Calculated properties

| Formula | Case | Method | Remark | net Ru atom uptake per ALD cycle at 100 °C [atoms/nm²] |
|---|---|---|---|---|
| thermal ALD of Ru on Ru(0001) using RuOF4 and SiH(CH3)3 | doses: 10 Pa for 2 s then 100 Pa for 10 s, with 5 s purges | a mean-field microkinetic model on r2SCAN+rVV10//rev-vdW-DF2 (worse than guessing on published processes) | this model missed its lab check; some by-products' volatility is assumed; no growth of Ru, with solid C favoured; that may be false, as this functional puts deposition too far uphill | 0.00 |